DFT results

formula, space group, system, theory, remark, result
MgZn3Se4, P-43m, "Ge on Mg's site, an ordered alloy", DFT-HSE06, a charge may not be stable; the host's gap may be too narrow, transition level above valence band (+2/+1) 1.32 eV; transition level below conduction band (+2/+1) 1.32 eV; transition level above valence band (+1/0) 1.52 eV; transition level below conduction band (+1/0) 1.12 eV
surface reaction HfF* + H* = Hf* + HF* on the Hf/N-terminated (100) facet of HfN, -, -, harmonic transition-state theory on RPBE//rev-vdW-DF2, "freeing the products takes more than this barrier; a lower minimum lies just before the saddle; only an estimate, as no saddle converged; a reactant or product has no intact minimum", "log10 of the forward rate constant in s⁻¹ (200 °C, per site at unit coverages) -19.2; log10 of the forward rate constant in s⁻¹ (300 °C, per site at unit coverages) -13.7; log10 of the forward rate constant in s⁻¹ (400 °C, per site at unit coverages) -9.8"
cuprite Cu2O, -, "Zn substituting for Cu complexed with H in an interstitial position, charge state 0, C1 symmetry, close to Cs", RPBE at r2SCAN's lattice, the structure may be metastable in r2SCAN, bond length H-Zn (at the defect) 1.607 Å
*Zr(CH3O)(CH3) decomposition to *Zr(CH3O) + *CH3 over the Si-terminated (021) facet of ZrSi2 (lattice constants c < a < b), -, -, optB88-vdW//rev-vdW-DF2, the same calculation in rev-vdW-DF2 missed its lab check, activation barrier from the adsorbed reactant 0.22 eV